Calculated properties

Compound	System	Functional	Remark	Result
O2/Co(0001) adsorption system	-	optB88-vdW//rev-vdW-DF2	the same calculation in rev-vdW-DF2 missed its lab check; some starts fell apart, so it may be short-lived	E_ad (negative = bound) -0.87 eV; formation energy ΔE_f with respect to gaseous H2O and H2 3.90 eV
Ru(acac)2(CO)2 adsorbed on Ru(0001)	acac: acetylacetonate	r²SCAN+rVV10//rev-vdW-DF2	the same calculation in rev-vdW-DF2 missed its lab check	E_ad (negative = bound) -3.70 eV; ΔE_form (ref. Ru(s), CH4(g), H2O(g), H2(g)) 12.50 eV
AlBr2Cl adsorbed on Al-terminated γ-TiAl(110)	-	RPBE//rev-vdW-DF2	the same calculation in rev-vdW-DF2 missed its lab check	E_ad (negative = bound) -1.25 eV; ΔE_form (ref. Al(s), HBr(g), HCl(g), H2(g)) -4.15 eV
Ti(OMe)4 adsorbed on Si(100)-(2×1), with one H on each dimer atom	coverage 0.85 per nm², intact	r²SCAN+rVV10	not checked against measurements; counts from the monomer, though the vapour can be largely dimers	energy of adsorption, negative when adsorption is favorable -0.53 eV